Simulation summary

Formula & Space group & Case & Theory & Result \\
\hline
Mn2Be6Si & P-3m1 & element: Si & r2SCAN & surface energy γ of the lowest-energy face in its most stable termination 1.08 J/m²; work function of the most stable termination of the lowest-energy surface 4.66 eV; top-view Si coverage of the most stable facet 42 % \\
Mo₂₃Rh₄Al₃ & #123 & - & r2SCAN & surface energy γ of the lowest-energy face in its most stable termination 1.98 J/m² \\
CaRe₈Ru₄₇ & #187 & - & r2SCAN & surface energy γ of the lowest-energy face in its most stable termination 1.20 J/m²; work function of the most stable termination of the lowest-energy surface 1.92 eV \\
RbSc₄S₆ & #10 & - & r2SCAN & surface energy γ of the lowest-energy face in its most stable termination 0.23 J/m²; work function of the most stable termination of the lowest-energy surface 0.89 eV \\
Ti₈Re₂Os₇Si₂ & #139 & element: Si & r2SCAN & surface energy γ of the lowest-energy face in its most stable termination 2.32 J/m²; work function of the most stable termination of the lowest-energy surface 3.04 eV; top-view Si coverage of the most stable facet 41 % \\
Cr3Si-type Ta₃Pt & - & element: Pt & r2SCAN & surface energy γ of the lowest-energy face in its most stable termination 2.53 J/m²; work function of the most stable termination of the lowest-energy surface 4.91 eV; top-view Pt coverage of the most stable facet 54 % \\
CsRh₄Zn₂As₂ & #123 & - & r2SCAN+rVV10 & surface energy γ of the lowest-energy face in its most stable termination 0.02 J/m²; work function of the most stable termination of the lowest-energy surface 2.09 eV \\
W12FeAl & Cmmm & element: Al & r2SCAN & surface energy γ of the lowest-energy face in its most stable termination 1.71 J/m²; work function of the most stable termination of the lowest-energy surface 4.54 eV; top-view Al coverage of the most stable facet 63 % \\
Ba₄MgAu₅ & #11 & - & r2SCAN & surface energy γ of the lowest-energy face in its most stable termination 0.35 J/m²; work function of the most stable termination of the lowest-energy surface 2.18 eV \\
RaLa₉Ge₂S₈ & #129 & - & r2SCAN & surface energy γ of the lowest-energy face in its most stable termination 0.38 J/m²; work function of the most stable termination of the lowest-energy surface 2.31 eV \\
Rb₂Sc₁₂Ge₃S₁₂ & #12 & - & r2SCAN & surface energy γ of the lowest-energy face in its most stable termination 0.32 J/m² \\
CaYO2 & P4/mmm & - & r2SCAN+rVV10 & surface energy γ of the lowest-energy face in its most stable termination 0.67 J/m²; work function of the most stable termination of the lowest-energy surface 3.23 eV \\
BaTi4O3N3 & I4/mmm & - & r2SCAN & surface energy γ of the lowest-energy face in its most stable termination 0.46 J/m²; work function of the most stable termination of the lowest-energy surface 0.95 eV \\
Na₂BaAl₄Si₄ & #139 & - & r2SCAN & surface energy γ of the lowest-energy face in its most stable termination 0.27 J/m²; work function of the most stable termination of the lowest-energy surface 2.29 eV \\
BaLa₂PdPt₂ & #62 & - & r2SCAN+rVV10 & surface energy γ of the lowest-energy face in its most stable termination 0.44 J/m²; work function of the most stable termination of the lowest-energy surface 2.34 eV \\
SrTh2N3 & P-3m1 & - & r2SCAN & surface energy γ of the lowest-energy face in its most stable termination 0.85 J/m²; work function of the most stable termination of the lowest-energy surface 2.28 eV \\